CuInTe2 [Pm] was studied in rev-vdW-DF2, where its average distance from the In site to its 8 nearest neighbors equals 2.946 angstrom.